Calculations on monoclinic NaAlP (C2/m, no. 12) with r²SCAN yield an atomic volume of 21.6 Å^3/atom.

With r²SCAN+rVV10, we obtain for monoclinic Pu(HF2)F3 (C2/c, no. 15) an EFG Vzz (H) of 1.08 ×10²¹ V/m², an asymmetry parameter η of the H EFG tensor of 0.09, an unsigned quadrupole coupling constant (QCC) of H of 0.075 MHz and a maximum hydrogen nuclear quadrupole resonance (NQR) frequency of 0.058 MHz.

Calculations on monoclinic SrZn2Ge2 (C2/m, no. 12) with r²SCAN yield an unsigned quadrupole coupling constant (QCC) of Zn of 4.40 MHz, a maximum zinc nuclear quadrupole resonance (NQR) frequency of 1.18 MHz, an EFG Vzz (Ge) of 8.39 ×10²¹ V/m², an asymmetry parameter η of the Ge EFG tensor of 0.23, an unsigned quadrupole coupling constant (QCC) of Ge of 39.8 MHz and a maximum germanium nuclear quadrupole resonance (NQR) frequency of 6.60 MHz.

Calculations on tetragonal KUO2S (P4mm, no. 99) with r²SCAN yield a mn* parallel to the (001) plane of 8.0 m_e and an electron effective mass along [001] of 3.7 m_e.

Calculations on KMnP (P4/nmm) with r²SCAN+rVV10 yield a C11 of 92.6 GPa, a C12 of 5.1 GPa, a C13 of 19.6 GPa, a C33 of 46.6 GPa, a C44 of 15.6 GPa and a C66 of 38.3 GPa.

With r²SCAN, we obtain for orthorhombic Sc2TiRh3 (Cmmm, no. 65) an EFG Vzz (Sc) of -0.60 ×10²¹ V/m², an asymmetry parameter η of the Sc EFG tensor of 0.96, an unsigned quadrupole coupling constant (QCC) of Sc of 3.20 MHz, a maximum scandium nuclear quadrupole resonance (NQR) frequency of 0.617 MHz, an EFG Vzz (Ti) of 0.88 ×10²¹ V/m² and an asymmetry parameter η of the Ti EFG tensor of 0.03.

Calculations on trigonal Sr3Fe2GaO9 (P-3m1, no. 164) with r²SCAN+U yield a reflectance trough wavelength of 550 nm and a reflectance at the dip minimum of 19 %.

With r²SCAN+U, we obtain for monoclinic K3PuV2O8 (C2/m, no. 12) an average atomic basin volume of potassium from Bader analysis of 19.8 Å3, an average atomic basin volume of plutonium from Bader analysis of 18.9 Å3, an average atomic basin volume of vanadium from Bader analysis of 7.6 Å3 and an average atomic basin volume of oxygen from Bader analysis of 17.6 Å3.

With r²SCAN, we obtain for tetragonal Cs2TlZrOF5 (I4mm, no. 107) an atomic volume of 21.4 Å^3/atom.

Calculations on orthorhombic Y2CoGe4 (Amm2, no. 38) with r²SCAN (remark: metallic, and in good metals electrons carry most of the heat) yield a K/G of 1.66, a longitudinal wave speed cL of 5.04 km/s, a transverse sound velocity of 2.92 km/s, a mean sound velocity vm of 3.24 km/s, a T_Debye of 360 K and a minimum lattice thermal conductivity of 0.84 W/m-K.

With r²SCAN, we obtain for orthorhombic V6RuRh (Cmmm, no. 65) a partial DOS of V 3d states at EF per eV and V atom of 0.76, a partial DOS of Ru 4d states at EF per eV and Ru atom of 0.31 and a partial DOS of Rh 4d states at EF per eV and Rh atom of 0.40.

Calculations on triclinic C22H28MnN6O10S2 (P-1, no. 2) with r²SCAN+rVV10 shifted to the HSE06 gap yield a calculated onset–gap separation (E_onset − E_gap) of 1.71 eV, a lowest photon energy with direct absorption coefficient α_dir ≥ 10 μm⁻¹ of 4.74 eV, a linear absorption coefficient (direct transitions, 589 nm) of 0.00 per μm and an ideal solar cell efficiency η (thickness L = 0.5 μm, direct absorption) of 0.5 %.

Calculations on orthorhombic SrPdO3 (Cmcm, no. 63) with r²SCAN yield an E_hull of 23 meV atom⁻¹, a crystal binding energy relative to isolated atoms of 4.49 eV per atom and a ρ of 6.56 g/cc.

With r²SCAN, we obtain for V4W4Mo3 (C2/m) a bulk modulus K of 263 GPa.

With r²SCAN, we obtain for tetragonal SrMgZrPt2 (I-4m2, no. 119) an average atomic basin volume of strontium from Bader analysis of 19.2 Å3, an average atomic basin volume of magnesium from Bader analysis of 6.5 Å3, an average atomic basin volume of zirconium from Bader analysis of 16.8 Å3 and an average atomic basin volume of platinum from Bader analysis of 35.5 Å3.

Calculations on orthorhombic Ce2ReN3 (Immm, no. 71) with HSE06 yield a calculated Eg of 0.00 eV.